- free-standing cubic (P-43m) ZrO2(111) slab with 4 cation layers, bare, held to its symmetry: one-shot HSE06 on r2SCAN+rVV10 orbitals and geometries (remark: not checked against measurements; keeps its phase only while its symmetry is held; the k-mesh can miss a band edge) χ (from bulk CBM, face with higher E_vac) 2.51 eV, electron affinity measured from the bulk EC to the lower of the two surface vacuum levels 2.45 eV